DFT results

When AlPt2Zn2Ga2 [R-3m] is calculated with TM, the density of electronic states g(E) within roughly 0.2 eV on either side of the Fermi level is 0.311 states/eV per atom. When hexagonal SrAgP [P-6m2, #187] is calculated with mBEEF, the density of electronic states g(E) within roughly 0.2 eV on either side of the Fermi level is 0.101 states/eV per atom.